First-principles data

formula  symmetry  system  method  remark  change of the net moment by a vacancy [μB]
O8 Te1 Zr3  Pca2_1  neutral Zr vacancy  r2SCAN  -  0.00
P2 Se2 Zn5  P-4m2  neutral Zn vacancy  r²SCAN+rVV10  -  0.00
Ag3 Na1 O4  Pm-3n  neutral O vacancy  r2SCAN  -  0.00
Li2HfN2  P63/mmc  neutral N vacancy  PBEsol  -  0.91
La1 Mn1 O6 Ti2  P4_2/nmc  neutral O vacancy  r2SCAN  -  0.09
Hg5 K9 Te5 Tl1  I-4  neutral Te vacancy  r²SCAN+rVV10  -  0.00
Ni1 Pt1 W1  Imm2  neutral Ni vacancy  r2SCAN  -  0.00
CaMg2B30C6N24  P-3  neutral N vacancy  r2SCAN  -  0.00
Al4 Ni9 Si12  F-43m  neutral Ni vacancy  r2SCAN  -  0.00
Ca3TbAu2As4  R-3m  neutral Tb vacancy  r2SCAN  4f moments left out  0.00
As2 Ge1 O7  P-1  neutral O vacancy  r2SCAN  -  0.00
Cr1 La1 O4 Sr1  I4mm  neutral O vacancy  r²SCAN+U  -  0.00
C2 Hf1 Nb1  R-3m  neutral C vacancy  r2SCAN  -  0.00
C6 Fe1 Mn2 N6  P-31m  neutral Mn vacancy  r2SCAN  -  3
Al2 La3 O7  I4/mmm  neutral O vacancy  r2SCAN  -  0.00
Co1 Ir2 Tc5  Amm2  neutral Co vacancy  r2SCAN  -  0.70